First-principles data

When monoclinic HfTi2O6 (#12) is calculated with mBEEF, the CBM effective mass is 1.24 mₑ.
When C6H5ClN2 (P-1) is calculated with r²SCAN+D3(BJ) (remark: doubtful), the CBM effective mass is 8.33 mₑ.
When triclinic BeAg2SiTe3S (#1) is calculated with PBEsol (remark: doubtful), the CBM effective mass is 0.30 mₑ.
When rhombohedral BaBi2HfO6 (#146) is calculated with r2SCAN, the CBM effective mass is 0.88 mₑ.
When trigonal GaAl2As3 (#156) (+3.6% biaxial strain in the (0001) plane, other dimensions held) is calculated with HSE06, the CBM effective mass is 0.09 mₑ.
We ran r2SCAN on tetragonal Pb2SnSiP4 (#82) (remark: doubtful: the gap is so narrow that the bands may be inverted) and found that its CBM effective mass is 0.34 mₑ.
We ran PBEsol on Pb2SnTi3O9 (P4/mmm) (at 6 GPa) (remark: doubtful) and found that its CBM effective mass is 0.60 mₑ.
When orthorhombic RbKC2O2 (#63) is calculated with TASK, the CBM effective mass is 0.73 mₑ.
When monoclinic ZnCdVN3 (#8) is calculated with r2SCAN, the CBM effective mass is 0.89 mₑ.
When B3 beryllium selenide is calculated with PBEsol, the CBM effective mass is 0.34 mₑ.
We ran PBEsol on rhombohedral RbCuF6 (#148) (remark: doubtful) and found that its CBM effective mass is 4.96 mₑ.
We ran HSE06 on C5FeS5 (C2/c) and found that its CBM effective mass is 2.85 mₑ.
When rhombohedral SbScO3 (#160) is calculated with r²SCAN+rVV10, the CBM effective mass is 0.60 mₑ.
When Pb6STe5 (C2/m) (-1% biaxial strain in the (010) plane) is calculated with GLLB-SC, the CBM effective mass is 0.16 mₑ.
We ran TASK on cubic PO2 (#204) (remark: doubtful) and found that its CBM effective mass is 8.74 mₑ.
When OsSbP (Pmn21) is calculated with mTASK, the CBM effective mass is 0.59 mₑ.
When tetragonal ZrGe4SiN8 (#82) is calculated with PBEsol, the CBM effective mass is 0.27 mₑ.
We ran r2SCAN on trigonal Pb3Zn3Se4Te2 (#156) and found that its CBM effective mass is 0.69 mₑ.
When AgInSe2 (P42/m) (+1% uniaxial strain along [100]) is calculated with r2SCAN, the CBM effective mass is 0.41 mₑ.
When Ag2ZnSiTe4 (I-4) (on the lattice of Na2ZnSiTe4) is calculated with TASK, the CBM effective mass is 0.18 mₑ.
When trigonal Ca6SO2I6 (#162) is calculated with r²SCAN+D3(BJ)-ATM, the CBM effective mass is 0.77 mₑ.
We ran WC on monoclinic B2SbAs (#8) (+3% uniaxial strain along [100]) and found that its CBM effective mass is 0.28 mₑ.
We ran r2SCAN on monoclinic Pb2Cd4Se3Te3 (#8) (at 3 GPa) and found that its CBM effective mass is 0.45 mₑ.
When monoclinic K3Rb3H4Cl2 (#5) is calculated with PBEsol, the CBM effective mass is 0.62 mₑ.